First-principles data

crystal; symmetry; method; result; expt.
Au2Te2Se; No. 12; PBEsol; "crystallographic density D_x 10.51 g/cm^3; mean nearest-neighbour (NN) spacing 2.763 Å; a-axis lattice constant 7.018 Å; unit-cell edge length b 4.044 Å; c-axis length 8.429 Å; angle between the a and c axes of the conventional cell 105.9 deg"; -
Hf2AlSiGe; No. 8; r2SCAN; "crystallographic density D_x 9.409 g/cm^3; mean nearest-neighbour (NN) spacing 2.586 Å; mean bond length at the Si site for 9-fold coordination 2.688 Å; mean bond length at the Ge site for 9-fold coordination 2.710 Å"; -
Ti2Pt2S7Te; No. 8; r2SCAN; "crystallographic density D_x 5.630 g/cm^3; mean nearest-neighbour (NN) spacing 2.384 Å; a-axis lattice constant 11.52 Å; unit-cell edge length b 7.502 Å; c-axis length 6.925 Å; angle between the a and c axes of the conventional cell 124.3 deg"; -
AgAuI2; No. 194; r2SCAN; "crystallographic density D_x 6.396 g/cm^3; mean nearest-neighbour (NN) spacing 2.683 Å; a-axis lattice constant 4.489 Å; c-axis length 16.62 Å; ⟨d⟩ from the Ag site to its 6 NNs 3.042 Å"; -
TaNb2C2; No. 127; r2SCAN; "crystallographic density D_x 10.70 g/cm^3; mean nearest-neighbour (NN) spacing 2.305 Å; a-axis lattice constant 6.175 Å; c-axis length 3.180 Å; mean bond length at the Nb site for 4-fold coordination 2.393 Å; mean bond length at the Ta site for 4-fold coordination 2.337 Å"; -
ZrNi2; Fd-3m; r2SCAN; "crystallographic density D_x 8.382 g/cm^3; mean nearest-neighbour (NN) spacing 2.585 Å; a-axis lattice constant 6.915 Å; ⟨d⟩ from the Ni site to its 6 NNs 2.445 Å"; a = 6.915 Å (C15)
CdGeSeTe; No. 156; r2SCAN+D3(BJ); "crystallographic density D_x 5.494 g/cm^3; mean nearest-neighbour (NN) spacing 2.679 Å; a-axis lattice constant 4.124 Å; c-axis length 16.07 Å; average distance from the Ge site to its first coordination shell 2.704 Å"; -
Cs2ThBr3Cl2I; No. 42; r2SCAN; "crystallographic density D_x 4.228 g/cm^3; mean nearest-neighbour (NN) spacing 3.057 Å; a-axis lattice constant 11.10 Å; unit-cell edge length b 11.53 Å; c-axis length 11.48 Å; mean nearest-neighbor distance d_NN(Br) 2.848 Å"; -